Computed values

compound	space group	case	functional	result
orthorhombic K2HfO3	Pnma	partner: Au(111)	r2SCAN+rVV10	Wad on Au(111) (r²SCAN+rVV10) 0.38 J m-2; wetting ratio Wad/2γ with Au(111) (r²SCAN+rVV10) 0.16; excess energy per unit area of the interface with gold (111) at the r²SCAN+rVV10 level 1.35 J m-2
MgCrO4	Cmcm	-	r2SCAN+rVV10	Wad on Au(111) (r²SCAN+rVV10) 0.48 J m-2; excess energy per unit area of the interface with gold (111) at the r²SCAN+rVV10 level 1.42 J m-2; wetting ratio Wad/2γ with Au(111) (r²SCAN+rVV10) 0.20
CrO3	Ama2	-	r2SCAN+rVV10	Wad on Au(111) (r²SCAN+rVV10) 0.32 J m-2